Mn4SeTe3 [P4mm], (001) biaxial strain, ε = +1% / r2SCAN+rVV10 / largest single-site spin moment (m_max): 4.044 μ_B
Cu2Al5 [P63/mmc] / DFT-r2SCAN / near-Fermi-level density of states (DOS, window half-width ≈ 0.4 eV): 0.329 states/eV per atom
Sc3GaN4 [R-3m], with the lattice vectors of Sc3InN4 / DFT-PBEsol / G_VRH: 77.66 GPa / aggregate Young's modulus Y (VRH): 200.0 GPa / second-order elastic constant C11: 334.2 GPa / second-order elastic constant C12: 92.56 GPa / second-order elastic constant C13: 48.60 GPa
PdAuAgIn [R-3m] / MACE-MPA-0 (machine-learned potential) (remark: without LO-TO splitting) / highest Γ-point phonon frequency: 144 cm-1
In2Al5P7 [I-4m2] / DFT-PBEsol / mh* (harmonic average over directions): 0.313 m₀
rutile ZnF2 [P42/mnm], +2.4% biaxial strain in the (001) plane, other dimensions held / PET-OMAD-S (machine-learned potential) (remark: without LO-TO splitting) / highest Γ-point phonon frequency: 465 cm-1; vs measured: unstrained ZnF2 (rutile, P42/mnm): highest zone-centre phonon = 522 cm⁻¹ (single crystal, B2g mode)
15R-SiC, under +1.5% shear between [0001] and [11-20] / GFN1-xTB (tight binding) (remark: doubtful) / CBM effective mass: 0.54 m₀; vs measured: unstrained SiC (15R, R3m): electron mass = 1 m_e
Ga2AlSb3 [P3m1], (10-10) biaxial strain, ε = +2% / PET-MAD-S 1.6 (machine-learned potential) / V/N: 30.0 Å^3/atom
NaBaHfBiO6 [F-43m] / DFT-PBEsol / E_f: -2.26 eV/atom
KAuSeO6 [P312] / MS2 (remark: doubtful) / CBM effective mass: 3.04 m₀
A15 Nb3Ga / DFT-r2SCAN / near-Fermi-level density of states (DOS, window half-width ≈ 0.2 eV): 1.318 states/eV per atom
MgZnO2 [P3m1] / B3LYP+D4 / calculated band gap Eg: 4.03 eV; vs measured: Mg0.5Zn0.5O (alloy): band gap = 4.5 eV (film, metastable solid solution)
WSe3 [P4/nmm] / SevenNet-l3i5 (machine-learned potential) / E_f: 0.21 eV/atom
SrMnCO2 [Pmmm], -1% uniaxial strain along [100] / DFT-PBEsol / longest O bond length in the first coordination shell: 1.982 Å / mean strain normal to the load axis: 0.213 %
Ga4PAs2Sb [Pm], (001) biaxial strain, ε = -2.4% / DFT-PBE / E(ε) − E(0): 12.28 meV/atom / average in-plane stress (tensile positive): -3.325 GPa
HfS2, two-dimensional crystal / DFT-PBE / ionisation energy: 6.42 eV